r²SCAN run on OsAl (Pm3̄m, #221), interstitial He (Heᵢ), ground-state configuration, 2 Os and 4 Al around He, gaseous He as reservoir (remark: not checked against measurements) finished: solution energy (without zero-point energy) = 4.98 eV, solution energy (with zero-point energy) = 5.07 eV
LAK on r2SCAN geometries run on a-In–Ga–Zn–O with cation ratio In:Ga:Zn = 1:3:6, O atom (bonded to 1 In and 3 Zn; 3.42 Å from the defect) at an O vacancy with one H 2.4 Å away (charge -1; as H on metal; the missing O was bonded to 2 In, 1 Ga and 1 Zn; the metals nearest to the vacant site are In at 1.7 Å, Ga at 1.9 Å, Zn at 2.3 Å, In at 2.6 Å and Zn at 3.4 Å) (remark: such values missed their lab check; a learned potential made the glass; it may ionize in a larger cell; metals trap two of the electrons, and in HSE06 such forms are almost never as stable as charge +1) finished: quadrupole coupling C_Q of ¹⁷O = -2.12 MHz
harmonic transition-state theory on r2SCAN+rVV10//rev-vdW-DF2 run on dissociation of adsorbed SiH₂Cl₂ into adsorbed SiH₂Cl and Cl on CO-precovered Ni/Si-terminated NiSi(111) (8.6 CO/nm²), cell cross-section 1.16 nm^2 (remark: the same calculation in rev-vdW-DF2 missed its lab check on clean surfaces' barriers; the surface itself rearranges; the barrier may be too high, as the path starts above the reactants' lowest state; the layer rearranges into a higher form than its reference, and a lower one may exist) finished: log10 of the forward rate constant in s⁻¹ (200 °C) = -20.8, log10 of the forward rate constant in s⁻¹ (300 °C) = -15.2, log10 of the forward rate constant in s⁻¹ (400 °C) = -11.2
HSE06 run on cubic BAs, interstitial Co (Coᵢ), in the lowest-energy configuration along its migration path (remark: not checked against measurements) finished: lowest principal value of the elastic dipole (positive if it expands the crystal) (charge 0) = 6.6 eV, middle principal value of the elastic dipole (positive if it expands the crystal) (charge 0) = 7.6 eV, highest principal value of the elastic dipole (positive if it expands the crystal) (charge 0) = 7.6 eV
r2SCAN ΔSCF on r2SCAN+rVV10 geometries run on dimerized (100) face of Si₀.₅Ge₀.₅, each dimer carrying OH on its silicon atom and H on its germanium atom, with the OH groups zigzagging from side to side along the row, surface O atom (bonded to H, and to Si of the adsorbate; accepting an H bond from O; 1.4 Å above the adsorbate-free surface's top heavy atom) beside reacted Si2H6 (split into SiH3 (on Si) and H4OSi (with OH from the slab, with no bond to the surface)), coverage 0.82 × 10¹⁴ cm⁻² (remark: its lab check passed, but had no case like this; one random arrangement of the alloy; other products may be lower) finished: core-level O 1s binding energy (from the vacuum level of the adsorbate-free surface, calibrated to one measured line) = 537.40 eV
r2SCAN+rVV10 run on short-circuited ZrB₂/wz-Ga₀.₆₇Sc₀.₃₃N/ZrB₂ heterostructure (Zr-terminated electrodes, all layers (0001)-oriented), 8 cation planes thick, ordered alloy with zigzag chains of the rarer cation, AlB2-type ZrB2 strained to fit the film, single domain, at the interface that the polarization points toward (remark: not checked against measurements; an interface reacted; the film reconstructed here) finished: areal density of contacts from the film's Sc to the electrode's Zr = 10.6 per nm², shortest length of contacts from the film's Sc to the electrode's Zr = 3.04 Å, mean length of contacts from the film's Sc to the electrode's Zr = 3.13 Å
r2SCAN+rVV10 run on Ge(100)-(2×1) slab fully F-capped at the dimers, one F per dimer atom, etch step (*Ge)2GeF2 + Cl(g) → (*Ge)GeClF2 + *Ge• (Cl• breaking the Ge-Ge back bond; once the site has reacted with 1 F2), 1.28 nm^2 surface supercell (remark: not checked against measurements; without the halogen atom's spin-orbit coupling) finished: reaction energy (from the separated reactants to the product, at the best site found) = -1.86 eV
HSE06 run on 4H-SiC (P6₃mc, #186), N–O complex (N_{C}–O_{C}), hexagonal and quasi-cubic C sites, net spin 1 μB at charge 0 and 0 μB at charge -1, metastable configuration at charge 0 (remark: one charge is never the lowest (negative U); it has rearranged away from the named sites) finished: transition level above valence band (0/-1) = 2.73 eV, transition level below conduction band (0/-1) = 0.42 eV
PBEsol on rescaled r2SCAN geometries run on one additional O atom incorporated in an amorphous Ni₆₀Nb₄₀ matrix, averaged over supercells, no ZPE correction (remark: not checked against measurements; an unconverged hop may be higher; a most stable site has a host atom moved to another place, and a lower one may have been missed; for H in metallic glasses such barriers are mostly above the measured ones; a learned potential made the glass) finished: activation energy of diffusion = 1.73 eV
PBEsol on HSE06 geometries run on nitrided SiO2 on the polar faces of 4H-SiC, C dangling bond (backed by three Si) (charge 0; spin moment 1 μB; 1.0 Å into the 4H-SiC from the interface at the C face (000-1) of 4H-SiC; nearest its centre are C at 0.0 Å, Si at 1.8 Å and Si at 1.9 Å) in a stack (remark: atoms' shifts narrowly missed their lab check; one small model of the interface) finished: initial-state C 1s binding-energy shift caused by the defect (one atom 0.0 Å from the defect's centre) = 0.47 eV, initial-state Si 2p binding-energy shift caused by the defect (one atom 1.8 Å from the defect's centre) = -0.06 eV, initial-state Si 2p binding-energy shift caused by the defect (one atom 1.9 Å from the defect's centre, the lower in value of 2 sorts there) = -0.07 eV, initial-state Si 2p binding-energy shift caused by the defect (one atom 1.9 Å from the defect's centre, the higher in value of 2 sorts there) = 0.03 eV, initial-state C 1s binding-energy shift caused by the defect (mean over 2 atoms 2.9 Å from the defect's centre, the lower in value of 2 sorts there) = 0.04 eV, initial-state C 1s binding-energy shift caused by the defect (one atom 2.9 Å from the defect's centre, the higher in value of 2 sorts there) = 0.11 eV
r²SCAN run on Ga-Zn-O in the amorphous phase (Ga:Zn at. ratio 1:2), Zn atom (bonded to 4 O and 1 H; to 4 O without the defect; 1.90 Å from the defect) at interstitial H (charge -1; as H on metal; nearest metals Zn at 1.7 Å, Zn at 1.8 Å, Zn at 1.9 Å, Zn at 2.6 Å and Zn at 3.3 Å) (remark: such values missed their lab check; a learned potential made the glass; usually not the lowest form at this charge) finished: quadrupole coupling C_Q of ⁶⁷Zn = 14.3 MHz, field-gradient asymmetry η = 0.37
r²SCAN run on Si (Fd3̄m, #227), Mo_i at the core of the vacancy-type Frank partial dislocation, Burgers vector 1/3⟨111⟩, line along ⟨110⟩, fault plane (111), core structure: 5/7 ring, with every atom fourfold, one defect per 15.4 Å of line (remark: not checked against measurements) finished: transition level above the bulk valence band (+1/0, in the bulk) = 0.08 eV
ωB97M-V//ωB97X-D3(BJ) run on gas-phase protolysis Ru(acac)2(CO)2 + HI → Ru(acac)I(CO)2 + Hacac, Hacac: acetylacetone (enol), acac: acetylacetonate (remark: this method missed its lab check on transition metals' reaction enthalpies) finished: reaction enthalpy at 298 K = 33.5 kJ/mol, Gibbs energy of reaction at 100 °C and 1 bar = 14.5 kJ/mol, Gibbs energy of reaction at 200 °C and 1 bar = 9.0 kJ/mol, Gibbs energy of reaction at 300 °C and 1 bar = 3.5 kJ/mol, Gibbs energy of reaction at 400 °C and 1 bar = -1.8 kJ/mol
HSE06 on r2SCAN geometries run on Ga-Zn-O in the amorphous phase (Ga:Zn at. ratio 1:1), Zn atom (bonded to 4 O; 3.45 Å from the defect) at an O vacancy holding one H (charge +1; as H on metal; the missing O was bonded to 2 Ga and 1 Zn; nearest metals Ga at 1.8 Å, Ga at 2.7 Å, Zn at 3.0 Å, Zn at 3.5 Å and Ga at 3.6 Å) (remark: such values missed their lab check; a learned potential made the glass) finished: quadrupole coupling C_Q of ⁶⁷Zn = 16.9 MHz
ωB97M-V/SMD//B3LYP-D4 run on aqueous hydrolysis by water of the Sn-O bond in the tin silicate cluster model Sn(OH)₃-OSi(OH)₃, hydrolysis pathway, in pure water, 3 extra water molecules treated explicitly (remark: this method missed its lab check; includes the metal's uptake of water; the metal may hold too few waters; forms with a further bridge, which can be much lower, were left out) finished: Gibbs energy of the product complex relative to the separated reactants (25 °C) = -29.0 kJ/mol
DD-PBE0 on HSE06 geometries run on hexagonal La₂O₃, Al–vacancy complex (Al_{La}–V_{O}), charge -2, spin 1, on the O site with 4 La at a mean 2.39 Å, about C1 symmetry, nucleus: La with 7 O at 2.32 to 2.73 Å, 6.76 Å from the atom with the most spin (remark: hardly checked against measurements for such a metal; the ground state is unsure; probably depends on the cell's size; the orbital term is left out, and may be large; the isotropic part lacks core polarization) finished: isotropic ¹³⁹La hyperfine coupling a = 16.2 MHz, axial ¹³⁹La hyperfine coupling b (A∥ = a + 2b) = -0.29 MHz
r2SCAN ΔSCF on r2SCAN+rVV10 geometries run on bare (1̄11) surface of monoclinic HfO₂, surface O atom (bonded to 2 Hf, and to Si of the adsorbate; level with the adsorbate-free surface's top heavy atom) beside intact adsorbed SiH4, coverage 0.76 × 10¹⁴ cm⁻² (remark: its lab check passed, but had no case like this; at best metastable, as a reacted form is lower) finished: core-level O 1s binding energy (from the vacuum level of the adsorbate-free surface, calibrated to one measured line) = 535.37 eV, core-level O 1s binding-energy shift (relative to the substrate's own line) = -0.12 eV, initial-state part of the O 1s shift (relative to the substrate's own line) = -0.55 eV, final-state (screening) part of the O 1s shift (relative to the substrate's own line) = 0.43 eV
LAK on r2SCAN geometries run on Ga-Zn-O in the amorphous phase (Ga:Zn at. ratio 5:1), Ga atom (bonded to 4 O; 2.50 Å from the defect) at an O vacancy holding two H (charge +2; as one H on metal and a hydroxyl; the missing O was bonded to 2 Ga and 1 Zn; nearest metals Ga at 1.8 Å, Ga at 2.1 Å, Zn at 2.5 Å, Ga at 2.9 Å and Ga at 3.1 Å) (remark: such values missed their lab check; a learned potential made the glass) finished: quadrupole coupling C_Q of ⁷¹Ga = -21.7 MHz
harmonic transition-state theory on RPBE//rev-vdW-DF2 run on reaction ScCp2* + AlH(CH3)2Cl* → ScHCp2* + Al(CH3)2Cl* on Al/Sc-terminated Al3Sc(111) (remark: an adsorbate's ring lies on the surface, and has nearly left its metal; the saddle is only one stage's, and another may be higher; DFT didn't follow the whole path) finished: log10 of the backward rate constant in s⁻¹ (300 °C, per site at unit coverages) = 2.8
r²SCAN run on amorphous In-Ga-Zn oxide (In:Ga:Zn = 2:1:1), O atom (bonded to 1 In and 2 Zn; to 2 In and 2 Zn without the defect; 2.84 Å from the defect) at an O vacancy with one H 2.2 Å away (charge -1; as H on metal; the missing O was bonded to 1 In and 2 Ga; the metals nearest to the vacant site are Ga at 1.0 Å, Ga at 1.8 Å, In at 2.7 Å, In at 3.0 Å and Zn at 3.4 Å) (remark: such values missed their lab check; a learned potential made the glass; metals trap two of the electrons, and in HSE06 such forms are almost never as stable as charge +1) finished: quadrupole coupling C_Q of ¹⁷O = 4.47 MHz, field-gradient asymmetry η = 0.09
rev-vdW-DF2 run on reaction HCl* → Cl* + H* on Si-terminated IrSi(011) (axes b < a < c) precovered with 5.1 OH per nm², cell cross-section 1.57 nm^2 (remark: this method missed its lab check on clean surfaces' barriers; any barrier to entering the layer is left out) finished: energy of the transition state relative to the gas-phase reactant = -0.30 eV
harmonic transition-state theory on RPBE//rev-vdW-DF2 run on elementary step CH₃CH* + O* → CH₃C* + OH* on Pt(111) (remark: the path may rise further; only an estimate, as no saddle converged) finished: log10 of the forward rate constant in s⁻¹ (200 °C, per site at unit coverages) = 1.0, log10 of the forward rate constant in s⁻¹ (300 °C, per site at unit coverages) = 3.1, log10 of the forward rate constant in s⁻¹ (400 °C, per site at unit coverages) = 4.5, log10 of the backward rate constant in s⁻¹ (300 °C, per site at unit coverages) = -4.9
r2SCAN on r2SCAN+rVV10 geometries run on Ir(111) (clean surface), Si atom (bonded to 2 H and 2 N) of intact adsorbed SiH2(NEt2)2, coverage 0.63 × 10¹⁴ cm⁻² (remark: at best metastable, as a reacted form is lower; a charge-transfer final state, so the main line may lie higher) finished: Bader charge of Si (with the core hole, counting its charge) = 2.42 e, adsorbate's gain of Bader electrons with the core hole (which overstates the charge transfer) = 0.50
DD-PBE0 on HSE06 geometries run on Si₂N₂O (Cmc2₁, #36), Ni replacing Si (Ni_{Si}), charge 0, spin 2, about C1 symmetry, nucleus: N with 2 Si at 1.75 to 1.76 Å and 1 Ni at 1.90 Å, 1.9 Å from the atom with the most spin finished: isotropic ¹⁴N hyperfine coupling a = 15.7 MHz, axial ¹⁴N hyperfine coupling b (A∥ = a + 2b) = 8.51 MHz, quadrupole coupling eQVzz/h of ¹⁴N = 4.41 MHz, net spin on the atom (in its Voronoi cell) = 0.894 electrons